r²SCAN ΔSCF on r²SCAN+rVV10 geometries run on bare Cu(100), F atom (in F3S, which has no bond to the surface; bonded to S; one of 3 alike) of reacted SF6 (split into F3S (with no bond to the surface) and 3 × F (on Cu)), coverage 0.99 per nm² (remark: not checked against measurements; other products may be lower) finished: F 1s BE shift, initial-state part (adsorbate-free surface WF added, reference: F bonded to S in gas-phase SF6) = 0.36 eV